Bi2 Mg1 Pd9 (P4/mmm, No. 123); r2SCAN; bulk modulus K: 144 GPa
LaRhZn11 (C2/m); r2SCAN; C44: 76.8 GPa; C55: 46.8 GPa; C66: 29.9 GPa; C15: -0.1 GPa; C25: -0.1 GPa; C35: 6.7 GPa
Co5 Cr3 (Cmmm, No. 65); r2SCAN; CIE L*: 82; a* (CIELAB colour): 1; CIELAB b* (+ yellow, − blue): -2; CIE 1976 a,b chroma: 3
In1 Pt1 Sb1 (F-43m, No. 216); r2SCAN; Fermi-level DOS projected onto Pt 5d orbitals (per eV per Pt atom): 0.22; Fermi-level DOS projected onto In 5s orbitals (per eV per In atom): 0.17; Fermi-level DOS projected onto In 5p orbitals (per eV per In atom): 0.13; Fermi-level DOS projected onto Sb 5s orbitals (per eV per Sb atom): 0.067; Fermi-level DOS projected onto Sb 5p orbitals (per eV per Sb atom): 0.26